Calculations on a (100) film of potassium cuprate(III) (KCuO2) (film thickness ~9 Å) with DFT-HSE06 yield an ionization energy of 4.97 eV.